DFT results

Mg4Mo3O12 (Pnma) was studied in HSE06, where its theoretical band gap equals 1.62 eV.
Within r2SCAN, Y8Ru3Pt2 (Cmmm) is found to have an unscreened plasma energy of the conduction electrons of 2.90 eV, a minimum unscreened plasma energy over polarizations of 2.62 eV, a lowest plasmon frequency of 11.83 eV, a solar absorptance αs (opaque) of 45 %, a luminous transmittance of a 10 nm thick film of 27 % and a bandwidth of hyperbolic dispersion of 0.00 eV.